Within r2SCAN+D3(BJ), Sb₂Se₂S [C2/m] is found to have an average volume per atom of 26.1 Å³ per atom.